When Mg solute in Nb$_2$N (P$\bar{3}$1m) (chemical-potential range limited by precipitation of the pure elements or by vacancies forming spontaneously, without other compounds as competing phases) is calculated with RPBE on r²SCAN geometries (remark: the same calculation in r2SCAN missed its lab check), the equilibrium activation energy for diffusion by the Nb vacancy mechanism, relative to its most stable site (Nb-rich limit) is 5.70 eV and the N-rich equilibrium activation enthalpy of diffusion via V_Nb, with its most stable site as the zero of energy is 4.48 eV.